Computed values

AlGaSSe2 [Cc, No. 9] / hybrid DFT (HSE06) (remark: doubtful: it includes the strain energy of another functional's geometry) / Ga2SSe2–Al2SSe2 mixing energy (Imm2 endmembers as reference) 1.916 meV per atom